First-principles data

When Ge2SnCl4F4 [C2/m] is calculated with rev-vdW-DF2, the Ge2SnF8–Ge2SnCl8 mixing energy (C2/m endmembers as reference) is 10.54 meV atom⁻¹.